First-principles data

Crystal & Symmetry & Method & Remark & Highest zone-center phonon [cm⁻¹] \\
\hline
Mg₃Ru₂In₂ & R3̄m, No. 166 & DFT-PBEsol & without LO-TO splitting & 297 \\
Cu₄InSn₂Sb & I4/mmm, No. 139 & DFT-PBEsol & without LO-TO splitting & 184 \\
NaBCl₄ & Cmcm, No. 63 & PET-MAD-S 1.6 (machine-learned potential) & without LO-TO splitting & 683 \\
HfTiPd2Ge4 & P4mm & DFT-PBEsol & without LO-TO splitting & 244 \\
Fr₂NaLiSe₂ & P4̄m2, No. 115 & PET-MAD-S 1.6 (machine-learned potential) & without LO-TO splitting & 267 \\
AuCu₈ & I4/mmm, No. 139 & SevenNet-l3i5 (machine-learned potential) & without LO-TO splitting & 233 \\
RbCoO₆I & P312, No. 149 & MACE-MPA-0 (machine-learned potential) & without LO-TO splitting & 613 \\
BaLa₂O₂ & I4/mmm, No. 139 & DFT-PBEsol & without LO-TO splitting & 367 \\
Al₄NP₂As & P3m1, No. 156 & GFN1-xTB (tight binding) & without LO-TO splitting & 505 \\
Ni₂Au₃CuSn₆ & P3̄1m, No. 162 & MACE-MPA-0 (machine-learned potential) & without LO-TO splitting & 203 \\
KAgCl3 & R-3c & DFT (LDA) & without LO-TO splitting & 312 \\
hcp Cu & - & DFT-PBEsol & without LO-TO splitting & 262 \\